Formula	Space group	System	Method	Result
AgZn2AlTe4	I-42m	-	r2SCAN+rVV10	K0 51 GPa
beta-silver gallate	-	(100)-oriented surface	r2SCAN meta-GGA	E_surf 0.99 J m-2
Ta4Ra5O15	P-3m1	-	r2SCAN meta-GGA	K0 119 GPa
MoTa2S6	Cm	-	the bands' velocities (r2SCAN, with PBEsol's spin-orbit correction)	r²SCAN intraband plasma frequency with spin-orbit coupling correction, if any 2.66 eV
Hf3GaN2	P6_3/mmc	-	r2SCAN meta-GGA	calculated density 12.44 g/cc; decomposition energy (negative if stable) 52 meV atom⁻¹; E_coh per atom 6.68 eV per atom; total DOS at the Fermi energy 0.36 per eV per atom
KNO2 (potassium nitrite)	P2_1/c	-	HSE06 hybrid DFT	calculated band gap 4.49 eV
Fe2P2O7 (iron(II) diphosphate)	P2_1/c	-	r2SCAN+U	calculated density 3.81 g/cc; decomposition energy (negative if stable) -18 meV atom⁻¹
ordered CdSiSb0.5As1.5	C2	-	HSE06 hybrid DFT	cell volume per atom 25.4 Å³/atom